rutile-type TiO2 with 1 In and 1 Sb substituted on the Ti sublattice per 16-formula-unit cell, most stable configuration found, cell and ions fully relaxed, Cm symmetry, ideal rutile axes (a ≤ b) by GGA-PBEsol (remark: not checked against measurements; the rutile cell can't hold a distortion that may lower it; functionals disagree on whether it's polar; undoped rutile TiO2 comes out much too soft; includes local shifts around the defects) → site-averaged Ti polar displacement δa 0.023 angstrom, average polar displacement of Ti along b 0.023 angstrom, mean polar displacement Δ_Ti along c 0.056 angstrom
(001) superlattice composed of the perovskites SrTiO3 and SrZrO3, alternating 3 and 1 cation layers, stress-free, SG Pc (No. 7), pseudocubic a ≤ b by r2SCAN+rVV10 (remark: not checked against measurements; its symmetry isn't settled; omits the quantum motion that keeps real SrTiO3 non-polar) → site-averaged Ti polar displacement δa 0.083 angstrom, average polar displacement of Ti along b 0.083 angstrom, mean polar displacement Δ_Ti along c 0.005 angstrom